First-principles data

r2SCAN predicts that Pt₉GaSn₂ (P4/mmm) has a ⟨V_Bader⟩(Pt) of 17.0 Å^3, a ⟨V_Bader⟩(Ga) of 10.4 Å^3 and a ⟨V_Bader⟩(Sn) of 13.4 Å^3.